a-Ga-Zn-O (cation ratio Ga:Zn = 1:5), O atom (bonded to 4 Zn; 3.28 Å from the defect) at interstitial H (charge -1; as a hydroxyl; nearest metals Zn at 2.2 Å, Zn at 2.4 Å, Zn at 2.4 Å, Zn at 2.4 Å and Zn at 2.8 Å) / HSE06 on r²SCAN geometries (remark: such values missed their lab check; a learned potential made the glass; it may ionize in a larger cell; metals trap two of the electrons, and in HSE06 such forms are almost never as stable as charge +1; includes a lasting rearrangement of the glass) / ¹⁷O NMR quadrupolar coupling parameter C_Q: -2.39 MHz
hydroxylated β-Ga2O3(010) with 5.8 terminal and 5.8 bridging OH/nm², reaction O-Sn(iPr)(NMe2)2* + H2O → O-Sn(iPr)(NMe2)(OH)* + HNMe2 (co-reactant's ligand exchange; following O-H* + Sn(iPr)(NMe2)3 → O-Sn(iPr)(NMe2)2* + HNMe2; the grafted Sn is bonded to one O and two OH of the surface), surface cell area 1.37 nm² / transition-state theory on HSE06-D3(BJ)//r²SCAN+rVV10 (remark: r2SCAN+rVV10 missed its lab check on barriers; a barrierless path may exist; a higher saddle may lie on the way; the barrier may be largely the molecule's release from another site; the products lie above the transition state; the reference surface relaxed to a lower form) / lg(k/s⁻¹), adsorbed state → TS, at 400 °C: 6.5
free-standing (011) slab of polar orthorhombic (Pca21) HfO2 with 8 cation layers, polar axis [001], NH3-covered surfaces (3 NH3/37 Å² each) / PBEsol on r²SCAN+rVV10 geometries (remark: not checked against measurements; includes the effect of the field from its faces' net charge; the bare film is only metastable; it may have no barrier to the lower form; only metastable) / integral adsorption energy per NH3, starting from the uncovered film (negative for exothermic uptake): -1.027 eV
dimerized Si(100)-(2×1) with one terminal Si-H bond per dimer atom, etch step (*Si)2(*SiH)SiH + H(g) → (*Si)(*SiH)SiH2 + *Si• (H• breaking the Si-Si back bond; biaxially strained by +2%), 1.23 nm² supercell / HSE06-D3(BJ)//r²SCAN+rVV10 with a ωB97M-V cluster correction (remark: not checked against measurements) / ΔE_rxn from isolated reactants to product: -1.04 eV
near-interface Si-N bond (regular, non-defective) in Si3N4 on polar-face Al0.25Ga0.75N, 1.1 Å into the amorphous Si3N4 from interface 2, the N face, (000-1), of Al0.25Ga0.75N against Si3N4, total charge 0, reaction: Si-N + H2O → Si-OH + H-N / r²SCAN+rVV10 (remark: one path at one site in one model; the bonds that change differ from those named; an end point may not be fully relaxed; may include a change elsewhere in the stack; not checked against measurements) / initial-state energy relative to the isolated neutral site and gas-phase H2O: -0.39 eV
gas-phase formation of Al(CH3S)Cl2 and HCl from AlCl3 and CH3SH by protonolysis / collision-limit rate theory on CCSD(T)//ωB97X-D3(BJ) (remark: the same calculation in ωB97M-V missed its lab check on rates; no saddle was found, and the real rate may be far lower) / base-10 logarithm of an upper limit to the limiting high-pressure rate constant k_∞ in cm³ molecule⁻¹ s⁻¹ at 100 °C: -16.1 / base-10 logarithm of an upper limit to the limiting high-pressure rate constant k_∞ in cm³ molecule⁻¹ s⁻¹ at 200 °C: -14.8 / base-10 logarithm of an upper limit to the limiting high-pressure rate constant k_∞ in cm³ molecule⁻¹ s⁻¹ at 300 °C: -13.9 / base-10 logarithm of an upper limit to the limiting high-pressure rate constant k_∞ in cm³ molecule⁻¹ s⁻¹ at 400 °C: -13.3
amorphous In-Ga-Zn oxide (In:Ga:Zn = 5:1:3), O atom (neighbours Ga at 1.81 Å (which has 4 O), In at 2.10 Å (5 O), In at 2.16 Å (6 O)), defect-free, quenched sample 5, 1 eV broadening, energy scale calibrated to ZnO's measured peak / r²SCAN with half a core hole (remark: such values missed their lab check; a learned potential made the glass) / onset energy of the oxygen K-edge NEXAFS spectrum at the 0.25 Mb level: 531.90 eV / center of gravity of the O K-edge absorption from 528 to 548 eV: 538.94 eV / O K-edge XANES peak energy (peak 1 of 3): 533.9 eV / O K-edge absorption peak energy (2nd of 3 peaks): 537.8 eV / energy of the 3rd of 3 peaks in the O K-edge XAS spectrum: 545.2 eV
gaseous LaCl3(NHMe2), name: trichloro(dimethylamine)lanthanum / G0W0@ωB97X-D3(BJ)//ωB97X-D3(BJ) (remark: not checked against measurements) / E_B of occupied level 7 (numbered from the HOMO, degenerate levels grouped): 14.7 eV / E_B of occupied level 8 (numbered from the HOMO, degenerate levels grouped): 15.4 eV / E_B of occupied level 9 (numbered from the HOMO, degenerate levels grouped): 16.7 eV / E_B of occupied level 10 (numbered from the HOMO, degenerate levels grouped): 17.1 eV / E_B of occupied level 11 (numbered from the HOMO, degenerate levels grouped): 18.4 eV / E_B of occupied level 12 (numbered from the HOMO, degenerate levels grouped): 22.5 eV
OH⁻-induced Si–O scission of Si(OH)3-OSi(NH2)3 (SiON cluster model) in water, microsolvated by 3 extra waters, 1 mol/L etchant, associative route / PBE0-D3(BJ)/SMD//B3LYP-D4 (remark: this method missed its lab check) / ΔG of the reactant complex vs. separated reactants (25 °C): -14.1 kJ/mol / G_rel of the 1st TS (forming Si–O bond, 25 °C, zero at separated reactants): 50.4 kJ/mol / G(adduct intermediate) − G(separated reactants) at 25 °C: 17.7 kJ/mol / ΔG‡(TS2) with respect to the separated reactants for Si–O bond scission at 25 °C: 33.2 kJ/mol / ΔG_PC relative to isolated reactants (T = 25 °C): -11.9 kJ/mol
cassiterite (tin(IV) oxide), N-Nb pair (N_{O}–Nb_{Sn}), lowest formation energy configuration for each q / hybrid DFT (HSE06) (remark: the pair may not be bound; the supercell may bias an open shell's anisotropy; not checked against measurements) / dE_f/dε_∥ ((001) biaxial strain, tension positive, charge state +1, E_F = E_VBM): -44 meV/% / ∂E_form/∂ε for [100] uniaxial loading with free lateral relaxation, tensile strain positive, charge +1, Fermi energy at the VBM: -9 meV/%
Zn4SeS3 [P-43m], K on Zn's site, an ordered alloy / hybrid DFT (HSE06) (remark: a lower state may be missing; a further charge may be stable; not checked against measurements) / most positive thermodynamically stable charge state: 1 e / lowest thermodynamically stable charge state: -1 e
CO adsorbed on hydroxylated monoclinic ZrO2(-111), with 2.3 terminal OH, 2.3 bridging OH and 2.3 H2O per nm², coverage 0.75 per nm², intact / RPBE-D3//r²SCAN+rVV10 (remark: not checked against measurements) / E_ad (negative values indicate attraction to the surface): -0.31 eV
the gas-phase reaction MoH2Cp2 + Si(OH)(NH2)3 → MoH2(OSi(NH2)3)Cp + CpH, second reactant: a molecular model of a silanol on nitride; surface modeled: silicon nitride / transition-state theory with Eckart tunneling on ωB97M-V//ωB97X-D3(BJ) (remark: not checked against measurements; another of the model's groups binds in the highest saddle, which may lie too low; part of the path wasn't followed, so the barrier may be higher) / log10 rate constant (cm3 molecule-1 s-1, 100 °C, high-P limit): -37.6 / log10 rate constant (cm3 molecule-1 s-1, 200 °C, high-P limit): -33.1 / log10 rate constant (cm3 molecule-1 s-1, 300 °C, high-P limit): -30.2 / log10 rate constant (cm3 molecule-1 s-1, 400 °C, high-P limit): -28.1
MoS2 (2H polytype, P63/mmc) containing 5.8×10²⁰ Cl atoms per cm³ on 1.56% of its S lattice sites, no SOC, bulk layered, periodic neutral dopants at the undoped r2SCAN+rVV10 lattice constants, m site / TASK on r²SCAN+rVV10 geometries (remark: not checked against measurements; another form is close in energy, and other methods may prefer it) / energy of the conduction valley at K relative to the valley between Γ and K (undoped host): -0.072 eV / change on doping in the energy of the conduction valley at K relative to the valley between Γ and K: -0.004 eV
AlH2(Me-amd) on Al/Ni-terminated NiAl(110), Me-amd: N,N'-dimethylacetamidinate / rev-vdW-DF2 (remark: this method missed its lab check on binding energies) / G_ads (harmonic), 10 Pa, 400 °C: -0.31 eV
interstitial-type O defect near the interface of an orthorhombic HfO2(100) layer on non-crystalline SiO2, host a-SiO2, depth from interface 1: 4.8 Å, bonded neighbors: 2 Si at q = 0, 2 Si at q = -2 / TASK (remark: one site in one model; the defect moves or rebonds away from this site; its depth differs with its charge; the same calculation in HSE06 missed its lab check) / ε(0/-2) above the valence band of orthorhombic-phase HfO2: 1.92 eV